Computed values

Q: What does HISS give for a substitutional Zr impurity at the Y site (Zr_Y) (next to 12 Y) in CaY3 intermetallic [P-6m2] (1 in 27)?
A: The near-Fermi-level density of states (DOS, window half-width ≈ 0.4 eV) is 1.216 states/eV per atom.

Task: estimate the MACE-MPA-0 (machine-learned potential) result for the ruthenium cobalt nickel silicide RuCo2Ni2Si10 [I4/mmm].
Answer: formation energy per atom -0.42 eV atom⁻¹

Q: What does GGA-PBEsol give for the cesium potassium rubidium sulfide Cs3KRb2S6 [Imm2]?
A: The effective mass of electrons is 0.70 m0.

Q: What does GGA-PBEsol give for the (100) surface of Ag3In intermetallic [Pmmn] (9.4 Å film)?
A: The surface energy is 0.88 J/m².